PET-OMat-S (machine-learned potential) gives V (Im-3m) (+1.5% uniaxial strain along [001]) an E_strain of 1.279 meV per atom and a σ_uniaxial (tensile > 0) of 2.055 GPa.

PBE gives antifluorite dipotassium sulfide (+1% [111] uniaxial strain) an E_strain of 0.255 meV per atom and a σ_uniaxial (tensile > 0) of 0.213 GPa.

PET-MAD-S 1.6 (machine-learned potential) gives barium metal (Im3̄m) (-2.4% [111] uniaxial strain) an E_strain of 2.187 meV per atom and a σ_uniaxial (tensile > 0) of -0.478 GPa.

LDA gives Nowotny–Juza lithium zinc phosphide (uniaxial [001] strain of -1.5%, laterally clamped) an E_strain of 1.499 meV per atom and a σ_uniaxial (tensile > 0) of -2.222 GPa.

PET-MAD-S 1.6 (machine-learned potential) gives zinc(II) oxide (F4̄3m) (+1.2% [110] uniaxial strain) an E_strain of 0.502 meV per atom and a σ_uniaxial (tensile > 0) of 1.205 GPa.

PET-MAD-S 1.6 (machine-learned potential) predicts that fluorite cadmium(II) fluoride (Fm3̄m) (-3% [001] uniaxial strain) has an E_strain of 5.748 meV per atom and a σ_uniaxial (tensile > 0) of -4.789 GPa.

r2SCAN gives zinc-blende ZnSe (F-43m) (-1.6% uniaxial strain along [001]) an E_strain of 0.957 meV per atom and a σ_uniaxial (tensile > 0) of -0.827 GPa.

PBE predicts that barium carbonate (R3m) (+1.5% [0001] uniaxial strain) has an E_strain of 0.272 meV per atom and a σ_uniaxial (tensile > 0) of 0.369 GPa.

GFN1-xTB (tight binding) predicts that fcc iridium (Fm3̄m) ((001)-plane biaxial strain: +1.5%) has an E_strain of 8.879 meV per atom and an average in-plane stress (tensile positive) of 5.383 GPa.

PET-OMAD-S (machine-learned potential) predicts that antifluorite disodium oxide (-3% [001] uniaxial strain) has an E_strain of 3.935 meV per atom and a σ_uniaxial (tensile > 0) of -2.993 GPa.

PET-OMat-S+D3(BJ) (machine-learned potential) gives cubic trilithium antimonide (-1.6% [110] uniaxial strain) an E_strain of 0.837 meV per atom and a σ_uniaxial (tensile > 0) of -1.075 GPa.

GFN1-xTB (tight binding) gives fluorite-type CoSi2 (Fm-3m) (-1% uniaxial strain along [110]) an E_strain of 0.537 meV per atom and a σ_uniaxial (tensile > 0) of -1.205 GPa.